Simulation summary

Compound; Case; Theory; Remark; Result
clean Co(0001); ordered monolayer of the phosphonic acid C4H11O3P (R-PO(OH)2 → RPO3H* + ½ H2, R = butyl); optB88-vdW on rev-vdW-DF2 geometries; "not checked against measurements; a small difference, which magnifies errors"; "incremental reaction energy per added molecule (3.17 → 3.81 nm⁻², negative if exothermic) -2.1 eV; incremental reaction energy per added molecule (3.81 → 4.76 nm⁻², negative if exothermic) -2.6 eV"
bare monoclinic WO3(001); ordered monolayer of the phosphonic acid C8H19O3P (R-PO(OH)2 → RPO3H* + H*, R = octyl, H* on a surface anion); BEEF-vdW on rev-vdW-DF2 geometries; "not checked against measurements; a small difference, which magnifies errors; at one density or more, protons moved, so the layer isn't quite the equation's product"; incremental reaction energy per added molecule (1.84 → 3.69 nm⁻², negative if exothermic) -1.6 eV
pristine m-ZrO2(-111); ordered monolayer of the phosphonic acid C11H25O3P (R-PO(OH)2 → RPO3H* + H*, R = undecyl, H* on a surface anion); rev-vdW-DF2; "not checked against measurements; a small difference, which magnifies errors; at one density or more, a proton has passed between the heads, so the equation gives their average form; at one density or more, protons moved, so the layer isn't quite the equation's product"; incremental reaction energy per added molecule (2.25 → 4.51 nm⁻², negative if exothermic) -2.5 eV
clean Cu(100); ordered monolayer of the amine C18H39N (R-NH2 → RNH2*, R = octadecyl); rev-vdW-DF2; "not checked against measurements; a small difference, which magnifies errors"; incremental reaction energy per added molecule (3.94 → 4.51 nm⁻², negative if exothermic) -1.6 eV
clean Ru(0001); inhibitor layer of FC6H4NH2 (bound by FC6H4NH2 → C6H5NF* + ½ H2), 1.57 nm² supercell; optB88-vdW//r2SCAN+rVV10; r2SCAN+rVV10 missed its lab check on layers' densities and losses; "reaction energy per newly adsorbed molecule as the surface density rises from 0 to 0.6 molecules/nm² -2.05 eV; reaction energy per newly adsorbed molecule as the surface density rises from 0.6 to 1.3 molecules/nm² -2.00 eV; reaction energy per newly adsorbed molecule as the surface density rises from 1.3 to 1.9 molecules/nm² -1.92 eV; reaction energy per newly adsorbed molecule as the surface density rises from 1.9 to 2.5 molecules/nm² -0.86 eV; reaction energy per newly adsorbed molecule as the surface density rises from 2.5 to 3.2 molecules/nm² -0.49 eV"
bare monoclinic HfO2(-111); ordered monolayer of the carboxylic acid C5H10O2 (R-COOH → RCOO* + H*, R = butyl, H* on a surface anion); optB88-vdW on rev-vdW-DF2 geometries; "not checked against measurements; a small difference, which magnifies errors"; incremental reaction energy per added molecule (2.29 → 4.58 nm⁻², negative if exothermic) -1.9 eV
amorphous SiO2 surface with an OH density of 4.1 nm⁻²; inhibitor layer of benzaldehyde (bound by benzaldehyde + H* → C7H7O*), 1.45 nm² supercell; optB88-vdW//r2SCAN+rVV10; "r2SCAN+rVV10 missed its lab check on layers' densities and losses; one patch of a glass that a learned potential made; the slab has a lower form; this layer may not form"; "reaction energy per newly adsorbed molecule as the surface density rises from 0 to 0.7 molecules/nm² -1.01 eV; reaction energy per newly adsorbed molecule as the surface density rises from 0.7 to 1.4 molecules/nm² -0.54 eV; reaction energy per newly adsorbed molecule as the surface density rises from 1.4 to 2.1 molecules/nm² -0.52 eV; reaction energy per newly adsorbed molecule as the surface density rises from 2.1 to 2.8 molecules/nm² -0.60 eV; reaction energy per newly adsorbed molecule as the surface density rises from 2.8 to 3.4 molecules/nm² -0.63 eV; reaction energy per newly adsorbed molecule as the surface density rises from 3.4 to 4.1 molecules/nm² 0.45 eV"
pristine (100) surface of TiN; inhibitor layer of 1-octanethiol (bound by OctSH → C8H17S* + ½ H2), 1.78 nm² supercell; r2SCAN+rVV10; this method missed its lab check on layers' densities and losses; "reaction energy per newly adsorbed molecule as the surface density rises from 3.9 to 4.5 molecules/nm² -1.78 eV; reaction energy per newly adsorbed molecule as the surface density rises from 4.5 to 5 molecules/nm² -1.84 eV"
bare W(110); ordered monolayer of the sulfonic acid C8H18O3S (R-SO3H → RSO3* + ½ H2, R = octyl); BEEF-vdW on rev-vdW-DF2 geometries; "not checked against measurements; a small difference, which magnifies errors"; "incremental reaction energy per added molecule (3.54 → 4.04 nm⁻², negative if exothermic) -2.7 eV; incremental reaction energy per added molecule (4.04 → 4.72 nm⁻², negative if exothermic) -2.4 eV"
bare (101)-oriented anatase TiO2 substrate; ordered monolayer of the phosphonic acid C10H6F17O3P (R-PO(OH)2 → RPO3H* + H*, R = 1H,1H,2H,2H-perfluorodecyl, H* on a surface anion); r2SCAN+rVV10 on rev-vdW-DF2 geometries; "not checked against measurements; a small difference, which magnifies errors"; "incremental reaction energy per added molecule (2.07 → 2.58 nm⁻², negative if exothermic) -4.1 eV; incremental reaction energy per added molecule (2.58 → 3.45 nm⁻², negative if exothermic) -2.7 eV"
amorphous Ta2O5 surface with an OH density of 4.7 nm⁻²; inhibitor layer of (dimethylamino)trimethylsilane (bound by SiMe3(NMe2) + H* → SiC3H9* + C2H7N), 1.27 nm² supercell; HSE06-D3(BJ)//r2SCAN+rVV10; "r2SCAN+rVV10 missed its lab check on layers' densities and losses; one patch of a glass that a learned potential made; the slab has a lower form"; "reaction energy per newly adsorbed molecule as the surface density rises from 0 to 0.8 molecules/nm² -1.30 eV; reaction energy per newly adsorbed molecule as the surface density rises from 0.8 to 1.6 molecules/nm² -1.35 eV; reaction energy per newly adsorbed molecule as the surface density rises from 1.6 to 2.4 molecules/nm² -1.22 eV; reaction energy per newly adsorbed molecule as the surface density rises from 2.4 to 3.1 molecules/nm² -1.21 eV; reaction energy per newly adsorbed molecule as the surface density rises from 3.1 to 3.9 molecules/nm² -0.65 eV; reaction energy per newly adsorbed molecule as the surface density rises from 3.9 to 4.7 molecules/nm² 1.77 eV"
pristine (111) face of Cu2O; ordered monolayer of the alcohol C4H10O (R-OH → RO* + H*, R = butyl, H* on a surface anion); r2SCAN+rVV10 on rev-vdW-DF2 geometries; "not checked against measurements; a non-stoichiometric surface may be more stable; a small difference, which magnifies errors; at one density or more, not every molecule is bonded to the surface; at one density or more, protons moved, so the layer isn't quite the equation's product; at one density or more, includes a rearrangement of the surface"; incremental reaction energy per added molecule (3.23 → 4.84 nm⁻², negative if exothermic) -1.0 eV
clean Mo(110); ordered monolayer of the phosphonic acid C6H7O3P (R-PO(OH)2 → RPO3* + H2, R = phenyl); optB88-vdW on rev-vdW-DF2 geometries; "not checked against measurements; a small difference, which magnifies errors"; "incremental reaction energy per added molecule (3.58 → 4.09 nm⁻², negative if exothermic) -3.8 eV; incremental reaction energy per added molecule (4.09 → 4.77 nm⁻², negative if exothermic) -1.5 eV"
a-Si3N4 with 4.3 NH2/nm² and 4.3 NH/nm²; inhibitor layer of methanesulfonic acid (bound by MeSO3H + NH2* → CH3SO3* + NH3), 1.16 nm² supercell; ωB97M-V//r2SCAN+rVV10; "r2SCAN+rVV10 missed its lab check on layers' densities and losses; one patch of a glass that a learned potential made; the slab has a lower form"; "reaction energy per newly adsorbed molecule as the surface density rises from 0 to 0.9 molecules/nm² -1.20 eV; reaction energy per newly adsorbed molecule as the surface density rises from 0.9 to 1.7 molecules/nm² -1.05 eV; reaction energy per newly adsorbed molecule as the surface density rises from 1.7 to 2.6 molecules/nm² -0.91 eV; reaction energy per newly adsorbed molecule as the surface density rises from 2.6 to 3.4 molecules/nm² -0.93 eV; reaction energy per newly adsorbed molecule as the surface density rises from 3.4 to 4.3 molecules/nm² -0.16 eV"
bare rutile SnO2(110); ordered monolayer of the thiol C18H38S (R-SH → RS* + H*, R = octadecyl, H* on a surface anion); BEEF-vdW on rev-vdW-DF2 geometries; "not checked against measurements; sensitive to the slab's thickness; a small difference, which magnifies errors"; incremental reaction energy per added molecule (2.33 → 3.11 nm⁻², negative if exothermic) -1.7 eV
clean Au(111); ordered monolayer of the phosphonic acid C12H27O3P (R-PO(OH)2 → RPO3H* + ½ H2, R = dodecyl); r2SCAN+rVV10 on rev-vdW-DF2 geometries; "not checked against measurements; without the herringbone reconstruction; a small difference, which magnifies errors"; "incremental reaction energy per added molecule (3.43 → 3.92 nm⁻², negative if exothermic) -1.5 eV; incremental reaction energy per added molecule (3.92 → 4.58 nm⁻², negative if exothermic) -2.1 eV"